Computed values

Hf2TiMoSi4 (Pm) by GGA-PBE -> volume 16 Å³/atom
Sr2CuO4 (I4/mmm), -3% uniaxial strain along [001] by vdW-DF -> volume 14 Å³/atom
PbSi (No. 119) by r²SCAN -> volume 24 Å³/atom
Si3H (P-3m1), +2% biaxial strain in the (0001) plane by DFT-LDA -> volume 18 Å³/atom